First-principles data

## bare (0001) surface of α-Al2O3, surface Al atom (bonded to 3 O, and to C of the adsorbate; 0.6 Å above the adsorbate-free surface's top heavy atom) beside reacted GaEt3 (split into C4H10Ga (on Al and O) and C2H5 (on Al)), adsorbed at a surface density of 0.73 × 10¹⁴ per cm²
r²SCAN ΔSCF on r²SCAN+rVV10 geometries results
remark: its lab check passed, but had no case like this; other products may be lower
core-level Al 2p3/2 binding-energy shift (relative to the substrate's own line): -1.06 eV
initial-state part of the Al 2p3/2 shift (relative to the substrate's own line): -1.25 eV
final-state (screening) part of the Al 2p3/2 shift (relative to the substrate's own line): 0.19 eV

## clean RuAl(110) slab, Al atom (bonded to 3 N, and to 2 Ru and Al of the surface) of intact adsorbed Al(NMe2)3, adsorbed at a surface density of 1.00 × 10¹⁴ per cm²
PBEsol ΔSCF on r²SCAN+rVV10 geometries results
remark: not checked against measurements
core-level Al 2p3/2 binding-energy shift (relative to Al bonded to 3 N in gaseous Al(NMe2)3, after adding the adsorbate-free surface's work function): -0.51 eV

## amorphous Si3N4 surface with 4.3 NH2 and 4.3 NH groups per nm², Al atom (bonded to 3 C, and to N of the surface) of intact adsorbed AlMe3, adsorbed at a surface density of 0.86 × 10¹⁴ per cm²
HSE06 ΔSCF on r²SCAN+rVV10 geometries results
remark: not checked against measurements; one small patch, and a learned potential made the glass; the surface is metastable, as it has a lower form
core-level Al 2p3/2 binding-energy shift (relative to Al bonded to 3 C in gaseous AlMe3): -3.11 eV

## clean NiAl(110) slab, surface Al atom (bonded to 6 Ni and 4 Al, and to S of the adsorbate; level with the adsorbate-free surface's top heavy atom; one of 2 alike) beside adsorbed atomic S, adsorbed at a surface density of 1.08 × 10¹⁴ per cm²
r²SCAN ΔSCF on r²SCAN+rVV10 geometries results
remark: its lab check passed, but had no case like this
core-level Al 2p3/2 binding-energy shift (relative to the substrate's own line): 0.35 eV
initial-state part of the Al 2p3/2 shift (relative to the substrate's own line): 0.52 eV
final-state (screening) part of the Al 2p3/2 shift (relative to the substrate's own line): -0.17 eV

## clean AlN(10-10) slab, surface Al atom (bonded to 3 N, and to O of the adsorbate; 0.1 Å above the adsorbate-free surface's top heavy atom) beside reacted MoO2Cl2 (split into ClMoO2 (on Al and N) and Cl (on Al)), adsorbed at a surface density of 1.08 × 10¹⁴ per cm²
r²SCAN ΔSCF on r²SCAN+rVV10 geometries results
remark: its lab check passed, but had no case like this; other products may be lower
core-level Al 2p3/2 binding-energy shift (relative to the substrate's own line): 0.81 eV
initial-state part of the Al 2p3/2 shift (relative to the substrate's own line): 0.60 eV
final-state (screening) part of the Al 2p3/2 shift (relative to the substrate's own line): 0.21 eV

## half-monolayer (2×1) phase of O in triply coordinated sites on Mo(110), Al atom (in C4H10AlO; bonded to O and C, and to 2 O of the surface) of reacted AlMe2(OiPr) (split into C4H10AlO (on Mo and O) and CH3 (on Mo)), adsorbed at a surface density of 0.89 × 10¹⁴ per cm²
r²SCAN ΔSCF on r²SCAN+rVV10 geometries results
remark: not checked against measurements; other products may be lower
core-level Al 2p3/2 binding-energy shift (relative to Al bonded to O and 2 C in gaseous AlMe2(OiPr), after adding the adsorbate-free surface's work function): -0.25 eV
initial-state part of the Al 2p3/2 shift (relative to Al bonded to O and 2 C in gaseous AlMe2(OiPr), after adding the adsorbate-free surface's work function): 1.79 eV
final-state (screening) part of the Al 2p3/2 shift (relative to Al bonded to O and 2 C in gaseous AlMe2(OiPr), after adding the adsorbate-free surface's work function): -2.04 eV

## gaseous trimethylaluminium dimer (Al2Me6), Al atom (bonded to 4 C; one of 2 alike), gas phase, single molecule
r²SCAN ΔSCF on r²SCAN+rVV10 geometries results
remark: its lab check passed, but lacked some of these elements
core-level Al 2p3/2 binding-energy shift (relative to Al bonded to 3 Cl in gaseous AlCl3): -3.67 eV
initial-state part of the Al 2p3/2 shift (relative to Al bonded to 3 Cl in gaseous AlCl3): -3.30 eV
final-state (screening) part of the Al 2p3/2 shift (relative to Al bonded to 3 Cl in gaseous AlCl3): -0.37 eV

## dried amorphous SiO2, with strained, exposed Si and 1.4 free OH per nm², Al atom (bonded to O and 2 C, and to O of the surface) of intact adsorbed AlMe2(OiPr), coverage 0.69 per nm²
PBEsol ΔSCF on r²SCAN+rVV10 geometries results
remark: not checked against measurements; one small patch, and a learned potential made the glass; the surface is metastable, as it has a lower form; at best metastable, as a reacted form is lower
core-level Al 2p3/2 binding-energy shift (relative to Al bonded to O and 2 C in gaseous AlMe2(OiPr)): 0.31 eV

## gaseous trimethylaluminium (AlMe3), Al atom (bonded to 3 C), gas phase, single molecule
HSE06 ΔSCF on r²SCAN+rVV10 geometries results
remark: its lab check passed, but lacked some of these elements
core-level Al 2p3/2 binding-energy shift (relative to Al bonded to 3 Cl in gaseous AlCl3): -3.34 eV

## clean TiN(100) slab, Al atom (bonded to 2 C and Cl, and to N of the surface) of intact adsorbed AlMe2Cl, adsorbed at a surface density of 0.86 × 10¹⁴ per cm²
PBEsol ΔSCF on r²SCAN+rVV10 geometries results
remark: not checked against measurements
core-level Al 2p3/2 binding-energy shift (relative to Al bonded to 2 C and Cl in gaseous AlMe2Cl, after adding the adsorbate-free surface's work function): -3.63 eV

## clean Si(100)-p(2×2) with buckled dimers, Al atom (in C2H6Al; bonded to 2 C, and to 2 Si of the surface) of reacted AlMe3 (split into C2H6Al (on Si) and CH3 (on Si)), adsorbed at a surface density of 0.85 × 10¹⁴ per cm²
r²SCAN ΔSCF on r²SCAN+rVV10 geometries results
remark: not checked against measurements; other products may be lower
core-level Al 2p3/2 binding-energy shift (relative to Al bonded to 3 C in gaseous AlMe3): -2.06 eV
initial-state part of the Al 2p3/2 shift (relative to Al bonded to 3 C in gaseous AlMe3): 0.66 eV
final-state (screening) part of the Al 2p3/2 shift (relative to Al bonded to 3 C in gaseous AlMe3): -2.72 eV